Calculated properties

r2SCAN+rVV10 predicts that half-Heusler VRuSb(110) [F4̄3m] (6.3 Å film) has a calculated band gap of 0.0 eV.
r2SCAN+SOC predicts that vanadium incorporated on the Ta sublattice (site 2 of 3) in TiTa₅Al₂C₄ [P3̄m1] (1 in 20) (remark: doubtful: it includes the strain energy of another functional's geometry) has a substitution energy of 0.2 eV.
r2SCAN meta-GGA predicts that Sr₂Zn₃As₂O₂(100) [I4/mmm] (8.1 Å film) has a surface energy of 0.9 J/m².
HSE06 hybrid DFT predicts that SrInAlGe₂(112̄0) [P3m1] (6.5 Å film) (remark: doubtful: it includes the strain energy of another functional's geometry) has a surface energy of 0.7 J/m².
r2SCAN meta-GGA predicts that Pd₂Hf₃Si₄ [C2/m] has a density of states within about 0.4 eV of the Fermi level of 0.346 states/eV per atom.
r2SCAN+rVV10 predicts that Hf substituting for Al in WAlO4 [C2/m] (1 in 6) (remark: doubtful: the cell's symmetry or starting geometry may have kept it from a lower structure) has a net spin moment of the cell of 1 μB and a largest spin moment on one atom of 0.518 μB.
HSE06+D3 predicts that a sheet of Cu2SnCl6 [R-3] (1 layer) has an electron affinity of 4.5 eV.
OFR2 predicts that Sb substituting for Ge in Zr5TaGe4 [P4/m] (1 in 12) (remark: doubtful: it includes the strain energy of another functional's geometry) has a substitution energy of 0.7 eV.
optPBE-vdW predicts that Al_Si in YRh₄Si₂ [P4₂/mnm] (1 in 8) (remark: doubtful: it includes the strain energy of another functional's geometry) has a substitution energy of 0.4 eV.
BEEF-vdW predicts that Vac_Ti⁰ in TiMo₇ [R3̄m] (32-atom cell, Ti-rich) (remark: doubtful: it includes the strain energy of another functional's geometry) has a formation energy of 3.8 eV.
DFT (PBEsol) gives a (0001) film of La₂Pt₆Zn (about 12 Å thick (on the ordered crystal's own axes), with Pd for the outermost Pt) a work function of 4.7 eV.
PBEsol+U gives a (001) film of NdTe (about 10 Å thick, with La for the outermost Nd) (remark: doubtful: the run may have ended in a false, metastable or unconverged electronic or spin state) a density of states within about 0.2 eV of the Fermi level of 0.610 states/eV per atom, a spin polarisation near the Fermi level of 30.42 % and a largest spin moment on one atom of 3.654 μB.
HSE06 hybrid DFT gives Cl_O (3-fold site) in Y₂ScAlO₆ [C2/m] (1 in 36) a calculated widest gap near the Fermi level of 4.518 eV, a calculated gap between filled and empty levels of 1.286 eV, a net spin moment of the cell of 1 μB and a largest spin moment on one atom of 0.098 μB.
HSE06 hybrid DFT gives Hg_Ag (6-fold site) in AgTeO₃ [P2₁/m] (1 in 8) a substitution energy of 1.2 eV.
HSE06 hybrid DFT predicts that Ge_Se⁰ in La₅GeSe₄ [I4/m] (30-atom cell) has a density of states within about 0.4 eV of the Fermi level of 0.339 states/eV per atom.
r2SCAN meta-GGA gives ZrGe₂O₆ [P3̄1m] a volume of 10 Å³ per atom.